Calculated properties

formula & system & method & remark & result \\
\hline
O vacancy in the interface region of SiO$_2$ on Si(001), model 2 & 0.8 Å into the Si from interface 1, at a site bonded to 2 Si & DFT-HSE06 & one site in one model & spin-only total magnetic moment of the supercell, charge state 0 0.00 μB; nearest Si–Si spacing across the vacancy for q = 0 2.45 Å \\
Ni on Pt's site in free-standing monolayer 1T-PtS2 & - & DFT-HSE06 & may be a broken-symmetry spin state; such sites, shapes and spins missed their lab check & total spin magnetisation (q = +1) 1 μB \\
defect complex of an oxygen vacancy and an added nitrogen atom near the a-HfO$_2$/a-InGaZn$_4$O$_7$ heterointerface & 1.8 Å into the amorphous InGaZn4O7 from interface 1 & DFT-HSE06 & one site in one model & spin-only total magnetic moment of the supercell, charge state -1 0.00 μB; nearest-neighbor distance of the N atom, to Ga, charge state -1 1.845 Å; IAO-based partial atomic charge on N at total charge -1 -1.29 e \\
Si vacancy near the SiO$_2$/4H-SiC interface, with SiO$_2$ on both polar faces & 1.3 Å into the 4H-SiC from interface 2, the C face, (000-1), of 4H-SiC against SiO2, at a site bonded to 4 C & DFT-HSE06 & one site in one model; the defect moves or rebonds away from this site & spin-only total magnetic moment of the supercell, charge state +2 0.00 μB; nearest C–C spacing across the vacancy for q = +2 1.50 Å \\
defect complex of an oxygen vacancy and an added sulfur atom near the a-Al$_2$O$_3$/a-InGa$_3$Zn$_2$O$_8$ heterointerface & 0.3 Å into the amorphous InGa3Zn2O8 from interface 1 & DFT-HSE06 & one site in one model & spin-only total magnetic moment of the supercell, charge state +4 0.00 μB; nearest-neighbor distance of the S atom, to O, charge state +4 1.533 Å; IAO-based partial atomic charge on S at total charge +4 1.02 e \\
O-vacancy defect near the interface of an amorphous HfO$_2$ film on amorphous InGaZnO$_4$ & 6.5 Å into the amorphous InGaZnO4 from interface 2, at a site bonded to 1 Ga + 1 In + 1 Zn & DFT-HSE06 & one site in one model & spin-only total magnetic moment of the supercell, charge state +2 0.00 μB; shortest Zn–In separation across the vacancy, charge state +2 4.14 Å \\
defect complex of an oxygen vacancy and an added nitrogen atom near the a-SiO$_2$/a-InGaZnO$_4$ heterointerface & 2.2 Å into the amorphous InGaZnO4 from interface 1 & DFT-HSE06 & one site in one model & spin-only total magnetic moment of the supercell, charge state +1 0.00 μB; nearest-neighbor distance of the N atom, to O, charge state +1 1.498 Å; IAO-based partial atomic charge on N at total charge +1 -0.74 e \\
O vacancy with added N near the interface of SiO2 on Si0.5Ge0.5(001) strained to Si & 0.3 Å into the Si0.5Ge0.5 from interface 1 & DFT-HSE06 & one site in one model & spin-only total magnetic moment of the supercell, charge state 0 1 μB; nearest-neighbor distance of the N atom, to Si, charge state 0 1.629 Å; IAO-based partial atomic charge on N at total charge 0 -1.02 e; largest local magnetic moment by Hirshfeld analysis, on N, charge state 0 0.22 μB \\
a Si vacancy near the interface of pseudomorphic Si0.5Ge0.5 on Si(001) & 4.9 Å into the Si0.5Ge0.5 from interface 1, at a site bonded to 2 Ge + 2 Si & DFT-HSE06 & one site in one model & spin-only total magnetic moment of the supercell, charge state -2 0.00 μB; nearest Si–Si spacing across the vacancy for q = -2 2.68 Å \\
interstitial O near the interface of amorphous HfO2 on amorphous In3GaZn2O8 & 0.9 Å into the amorphous HfO2 from interface 1, bonded to 2 Hf + 1 O at charge +1, bonded to 1 Hf + 1 In + 1 Zn at charge -2 & DFT-HSE06 & one site in one model & spin-only total magnetic moment of the supercell, charge state -2 0.00 μB; nearest-neighbor distance of the O atom, to Zn, charge state -2 1.955 Å; IAO-based partial atomic charge on O at total charge -2 -0.98 e \\
interstitial Mo in a-Si:H with 10 at.% H & charge 0, mean over cells' lowest sites & DFT-r2SCAN & a learned potential made the glass & total magnetization 0.7 μB \\
O vacancy with added N near the interface of orthorhombic Hf0.5Zr0.5O2(100) on amorphous SiO2 & 0.7 Å into the orthorhombic Hf0.5Zr0.5O2 from interface 1 & DFT-HSE06 & one site in one model; its depth differs with its charge & spin-only total magnetic moment of the supercell, charge state +4 1 μB; nearest-neighbor distance of the N atom, to O, charge state +4 1.27 Å; IAO-based partial atomic charge on N at total charge +4 0.10 e; largest local magnetic moment by Hirshfeld analysis, on N, charge state +4 0.48 μB \\
N on O's site with added H near the interface of amorphous Al2O3 on bixbyite In2O3(001) & 2.5 Å into the bixbyite In2O3 from interface 1 & DFT-HSE06 & one site in one model; the passivant doesn't stay bonded at the defect; its depth differs with its charge & spin-only total magnetic moment of the supercell, charge state +1 1 μB; largest local magnetic moment by Hirshfeld analysis, on N, charge state +1 0.75 μB \\
substitutional defect Sn_Se in an unsupported 1T-PtSe$_2$ sheet one monolayer thick & - & DFT-HSE06 & the spin is unsure; such sites, shapes and spins missed their lab check & total spin magnetisation (q = 0) 0.0 μB \\
O vacancy with 2 neighboring O replaced by 2 N, near the a-Al$_2$O$_3$/a-InGaZnO$_4$ interface & 0.2 Å into the amorphous InGaZnO4 from interface 1 & DFT-HSE06 & one site in one model & spin-only total magnetic moment of the supercell, charge state +1 1 μB; largest local magnetic moment by Hirshfeld analysis, on N, charge state +1 0.76 μB \\
O vacancy with 2 neighboring O replaced by 2 N, near the a-Al$_2$O$_3$/a-In$_3$GaZn$_2$O$_8$ interface & 0.4 Å into the amorphous In3GaZn2O8 from interface 1 & DFT-HSE06 & one site in one model; a broken-symmetry spin state & spin-only total magnetic moment of the supercell, charge state +2 0.00 μB; largest local magnetic moment by Hirshfeld analysis, on N, charge state +2 -0.82 μB \\
Si_i (intralayer) in free-standing monolayer 2H-WSe$_2$ & - & DFT-HSE06 & the same atoms are lower as another defect; such sites, shapes and spins missed their lab check & total spin magnetisation (q = +1) 1 μB; shortest Si–Se interatomic distance at charge +1 2.29 Å; Bader charge on Si (q = +1) 1.01 e; total spin magnetisation (q = 0) 0.0 μB; shortest Si–W interatomic distance at charge 0 2.29 Å; Bader charge on Si (q = 0) 1.86 e \\
defect complex of an oxygen vacancy and an added nitrogen atom near the a-Al$_2$O$_3$/a-InGaZn$_4$O$_7$ heterointerface & 1.9 Å into the amorphous Al2O3 from interface 1 & DFT-HSE06 & one site in one model; its depth differs with its charge & spin-only total magnetic moment of the supercell, charge state +2 1 μB; nearest-neighbor distance of the N atom, to O, charge state +2 1.325 Å; IAO-based partial atomic charge on N at total charge +2 -0.41 e; largest local magnetic moment by Hirshfeld analysis, on N, charge state +2 0.55 μB \\
interstitial Au in a-Si:H with 10 at.% H & charge +1, mean over cells' lowest sites & DFT-r2SCAN & a learned potential made the glass & total magnetization 0 μB \\
hydrogen ad-atom on a single freestanding sheet of 2H-phase WTe$_2$ & - & DFT-HSE06 & the same atoms are lower as another defect; such sites, shapes and spins missed their lab check & total spin magnetisation (q = +1) 0.0 μB; shortest H–W interatomic distance at charge +1 1.74 Å; H atom height h relative to the outer atomic plane of the sheet at charge +1 0.01 Å; Bader charge on H (q = +1) -0.23 e; total spin magnetisation (q = 0) 1 μB; shortest H–W interatomic distance at charge 0 1.69 Å \\
a Se vacancy near the interface of h-BN on monolayer WSe2 & 1.6 Å into the monolayer WSe2 from interface 2, at a site bonded to 3 W & HSE06+D3(BJ) & one site in one model & spin-only total magnetic moment of the supercell, charge state -1 1 μB; nearest W–W spacing across the vacancy for q = -1 3.03 Å; largest local magnetic moment by Hirshfeld analysis, on W, charge state -1 0.51 μB \\
monolayer 2H-MoTe$_2$:V (free-standing), V on the Mo site with an adjacent vacancy of Te & - & DFT-HSE06 & the spin is unsure; may be a broken-symmetry spin state; such sites, shapes and spins missed their lab check & total spin magnetisation (q = +1) 2 μB; total spin magnetisation (q = -2) 3 μB \\
phosphorus atom replacing sulfur in a free-standing 2H-MoS$_2$ monolayer & - & DFT-HSE06 & such sites, shapes and spins missed their lab check & total spin magnetisation (q = +1) 0.0 μB; shortest P–Mo interatomic distance at charge +1 2.32 Å; Bader charge on P (q = +1) -0.35 e; total spin magnetisation (q = 0) 1 μB; shortest P–Mo interatomic distance at charge 0 2.36 Å; Bader charge on P (q = 0) -0.36 e \\
individual Cl atom on a defect-free, free-standing trigonal prismatic (1H) WS$_2$ monolayer & at the transition state for passing through & RPBE-D3(0) on r2SCAN+rVV10 geometries & - & total spin moment M$_s$ 1 μB \\